NiFe in R-3m, rhombohedral, (10-10) face, 4.4 Å thick by DFT-LDA (remark: doubtful: it includes the strain energy of another functional's geometry) → γ_surf 3.08 J/m²
GeSb in Fm-3m, cubic, (001) face, 8.6 Å thick by MS2 (remark: doubtful: it includes the strain energy of another functional's geometry) → γ_surf 0.46 J/m²